At the DD-PBE0 level, GeNH6F (space group R3m) shows a calculated smallest direct gap of 8.667 eV. According to HSE06, Mg2Hg2ZnS5 (space group R3m) (-1.5% biaxial strain in the (11-20) plane) has a calculated smallest direct gap of 1.492 eV, an energy relative to the unstrained cell of 3.237 meV/atom and a mean in-plane stress, positive in tension of -1.466 GPa.